Simulation summary

Q: What does hybrid DFT (HSE06) give for Co1 Mn4 Te6 (R3̄, no. 148) (remark: doubtful)?
A: The volume is 25 Å³ per atom.

Q: What does DFT (r2SCAN) give for the (110) face of Au1 La3 Zn2 (P4/mmm, no. 123) (5.3 Å slab)?
A: The mean distance to the nearest neighbour is 3.023 Å, the distance between the film's outermost nuclei is 3.152 Å and the shortest distance between two atoms is 3.006 Å.